Q: What does rev-vdW-DF2 give for SiH3CH3* on Si-terminated RhSi(011) (MnP prototype, b < a < c) at a preadsorbed F coverage of 10.1 nm⁻² (slab cell with a surface area of 1.58 nm²) (remark: the surface itself rearranges; the layer rearranges into a lower form than its reference; the layer has a lower arrangement that the search missed; may include a further rebuilding of the surface)?
A: The total net Bader charge summed over the adsorbate atoms is 0.21 e, the change in surface work function after adsorption is -0.50 eV and the highest unscaled harmonic adsorbate frequency ω_max is 3069 cm^-1.

Task: estimate the r2SCAN+rVV10//rev-vdW-DF2 result for loss of one Cl atom from adsorbed Al(C2H5)2Cl to the surface, forming Al(C2H5)2* and Cl*, on Al-terminated NiAl(100) (remark: this method puts whole depositions too far uphill).
Answer: reaction energy with each species adsorbed separately -0.29 eV

Task: estimate the r2SCAN+rVV10 result for AlN(10-10) with one fluorine (F) on each top Al and one H on each top N, in which 1.1 N per nm² are replaced by 3 F each (0.93 nm² slab cell) (remark: a rebuilt layer, which a real surface needn't reach; from a provisional projection).
Answer: mean F-Al ICOHP for added F bonded to 2 Al -5.30 eV and mean ICOBI per F–Al bond, added F with 2 Al neighbors 0.39

Q: What does r2SCAN + one-dimensional multiphonon theory with HSE06 coupling give for the Se_Zn defect in ZnSe (overall spin moment 0 μB when the defect charge is 0, 1 μB when it is -1) (remark: a lower electronic state was found; one vibration describes it poorly; such values missed their lab check badly, and real capture can be far faster)?
A: The direct NMP electron capture cross section, 300 K, charge state 0 is 1.3e-16 cm².

Task: estimate the binary-encounter-Bethe (BEB) theory on G0W0 levels//ωB97X-D3(BJ) result for gaseous Rh(CO) (name: carbonylrhodium) (remark: not checked against measurements).
Answer: σ_max (total electron-impact ionization) 10.4 Å² and peak position of the electron-impact ionization cross section 78 eV

Task: estimate the TASK on r2SCAN geometries result for hydrogen-doped In2O3 (Ia-3) containing 4.8×10²⁰ cm⁻³ of substitutional H_O (1.04% of that sublattice) (neutral dopants in a periodic supercell, undoped r2SCAN lattice parameters, without SOC) (remark: the same calculation in HSE06 missed its lab check).
Answer: optical band gap widening of the undoped host with the same number of electrons in the rigid-band model 0.768 eV, Drude effective mass of the dopant-free host with as many conduction electrons, modelled with rigid bands 0.345 m₀ and bare plasma frequency ωp of the pristine host under rigid-band n-type doping to the same carrier density 1.38 eV

Q: What does HSE06 ΔSCF on r2SCAN+rVV10 geometries give for an O atom (in C2H7OSn; bonded to H and Sn; accepting an H bond from O, donating an H bond to O) of the adsorbed product of the step O-SnMe3* + H2O → O-SnMe2(OH)* + CH4 (earlier: SnMe4 binds at O-H and loses Me as CH4) on amorphous InGaZnO4 with 6.9 OH per nm² (coverage 0.86 per nm²) (remark: its lab check passed, but had no case like this; one small patch, and a learned potential made the glass; the surface is metastable, as it has a lower form; the product may have lower forms)?
A: The O 1s core ionization energy (relative to the vacuum level of the surface with no adsorbate, calibrated using one experimental peak) is 536.12 eV and the ΔBE(O 1s) vs. the substrate peak is 1.58 eV.

Q: What does hybrid DFT (HSE06) give for Rh on Zr's site in monoclinic ZrO2 (P21/c) (charge 0, spin 1/2, about C1 symmetry, nucleus: Zr with 7 O at 2.06 to 2.28 Å, 3.41 Å from the atom with the most spin) (remark: hardly checked against measurements for such a metal; the isotropic part lacks core polarization)?
A: The ⁹¹Zr anisotropic hyperfine coupling constant b (A∥ = a + 2b) is -0.84 MHz.

Task: estimate the r2SCAN+rVV10 on r2SCAN geometries result for cleavage on the (111) plane of Cu3Au (Pm-3m, No. 221) (Cu₃Au-type, interplanar spacing 2.16 Å at the cut, Cu and Au exposed on both fracture surfaces) (remark: not checked against measurements).
Answer: Griffith work of fracture after relaxation in a 1×1 in-plane cell (both fracture surfaces together) 3.23 J m-2, unrelaxed cleavage energy (total for both faces) 3.28 J m-2 and ideal cleavage strength (rigid separation, estimated at the opening where the r2SCAN stress peaks) 21.3 GPa

Q: What does RPBE give for calcium at the Σ7 (321)[-111] symmetric tilt grain boundary in body-centered cubic molybdenum (A = 0.93 nm² per solute) (remark: the same calculation in r2SCAN missed its lab check)?
A: The solute segregation energy to the lowest-energy site from a substitutional site in bulk Mo (negative if bound) is -1.71 eV.

Task: estimate the DFT (r2SCAN) result for the Mg_Hf–H_i center in m-HfO2 (overall spin moment 1 μB when the defect charge is -2, 0 μB when it is -3, metastable arrangement when it is -2) (remark: one charge is never the lowest (negative U); the pair isn't bound at some charges; one vibration describes it poorly; such barriers missed their lab check, and real ones can be far lower).
Answer: Eb,n (classical, CC diagram, q = -2 before capture) 0.31 eV

Task: estimate the DFT (r2SCAN) result for an O atom (bonded to 2 In and 1 Zn; 3.66 Å from the defect) at interstitial H (charge -1; as a hydroxyl; nearest metals Zn at 2.3 Å, In at 2.5 Å, Zn at 2.5 Å, Zn at 2.7 Å and In at 3.0 Å) in a-InZnO (In:Zn = 1:1) (remark: not checked against measurements; a learned potential made the glass; it may ionize in a larger cell; metals trap two of the electrons, and in HSE06 such forms are almost never as stable as charge +1; includes a lasting rearrangement of the glass; without the cell's charged background, about 0.2 eV higher per unit of positive charge; with the core hole its sign may differ).
Answer: initial-state O 1s core-level shift (CLS) from the mean O binding energy in the defect-free film -0.52 eV and ΔEB(O 1s, initial state) with respect to the same site in the defect-free cell 0.12 eV